Simulation summary

Within r2SCAN, ordered Sc3Ta0.5Nb0.5O7 (space group C2) is found to have a mean distance from Ta to its 6 nearest neighbours of 1.961 Å and a mean distance from Nb to its 6 nearest neighbours of 1.959 Å.
A thin film exposing the (10-10) face of HfSi (thickness ≈ 13 Å, Pt substituted for the outermost Si) was studied in PBE, where its density of states within about 0.2 eV of the Fermi level equals 0.531 states/eV per atom.